Calculated properties

compound; system; method; result
Int2 of Si-Si bond breaking in Si(SiH₃)F₂-SiH₃ by F⁻ in aqueous solution (cluster model of silicon); "4 further explicit waters, etchant at 1 mol/L, associative path; at this point: with the bond broken and a new group on the center"; B3LYP-D4/C-PCM; Si–Si distance to the leaving group 4.030 Å
the second transition state in the aqueous cleavage of the Si-Si bond of SiF3-SiH2CH3 (a cluster model of carbon-doped silicon) by water; "3 further explicit waters, in pure water, associative path; at this point: Si-O forms"; B3LYP-D4/C-PCM; "Si–Si distance to the leaving group 2.343 Å; imaginary frequency magnitude 52 cm-1; Si···O distance for the bond being formed 2.650 Å; bond angle between the attacking and departing groups 76 degrees"
third transition state in the aqueous cleavage of the Si-Si bond of Si(OH)-Si at a corner of a ten-atom cage cut from silicon and capped with H, as on a (111) face (a cluster model of silicon) by HF2⁻ with NH4⁺; "3 further explicit waters, etchant at 1 mol/L, its parts already together, associative path; at this point: 2 H transfers"; B3LYP-D4/C-PCM; "Si–Si distance to the leaving group 4.102 Å; imaginary frequency magnitude 615 cm-1"
second transition state in the aqueous oxidation of the Si-Si bond of SiH(OSiH3)2-SiH3 (a cluster model of silicon's native oxide) by H2O2 with F⁻; "3 further explicit waters, etchant at 1 mol/L, its parts already together, multistep oxidation; at this point: Si-O forms, Si-Si breaks and O-O breaks"; B3LYP-D4/C-PCM; "Si–Si distance to the leaving group 2.446 Å; imaginary frequency magnitude 469 cm-1"
first transition state in the aqueous cleavage of the Si-Si bond of SiF₃-Si(OH)₃ (a cluster model of silicon) by F⁻; "3 further explicit waters, etchant at 1 mol/L, associative path; at this point: Si-F forms"; B3LYP-D4/C-PCM; "Si–Si distance to the leaving group 2.346 Å; imaginary frequency magnitude 50 cm-1; Si···F distance for the bond being formed 2.809 Å; bond angle between the attacking and departing groups 75 degrees"
fourth intermediate in the aqueous cleavage of the Si-Si bond of SiH(NH2)2-SiH3 (a cluster model of silicon-rich nitride) by water; "3 further explicit waters, in pure water, associative path; at this point: with the bond broken and a new group on the center"; B3LYP-D4/C-PCM; Si–Si distance to the leaving group 4.425 Å
TS1 along the solution-phase (water) Si-Si bond-cleavage path of Si(SiH₃)(OH)₂-SiH₃, a Si cluster model, by the OH⁻ ion; "6 further explicit waters, etchant at 1 mol/L, associative path; at this point: Si-O forms and 2 H transfers"; B3LYP-D4/C-PCM; "Si–Si distance to the leaving group 2.351 Å; imaginary frequency magnitude 550 cm-1; Si···O distance for the bond being formed 2.679 Å; bond angle between the attacking and departing groups 77 degrees"
the third transition state in the aqueous cleavage of the Si-Si bond of Si(OH)3-Si(SiH3)(GeH3)2 (a cluster model of SiGe) by OH⁻; "3 further explicit waters, etchant at 1 mol/L, associative path; at this point: H transfer"; B3LYP-D4/C-PCM; "Si–Si distance to the leaving group 3.906 Å; imaginary frequency magnitude 1592 cm-1"
the first transition state in the aqueous oxidation of the Si-Si bond of SiH3-SiH3 (a cluster model of silicon) by H2O2; "6 further explicit waters, etchant at 1 mol/L, multistep oxidation; at this point: Si-O forms and 2 H transfers"; B3LYP-D4/C-PCM; "Si–Si distance to the leaving group 2.347 Å; imaginary frequency magnitude 78 cm-1; Si···O distance for the bond being formed 2.331 Å; bond angle between the attacking and departing groups 81 degrees"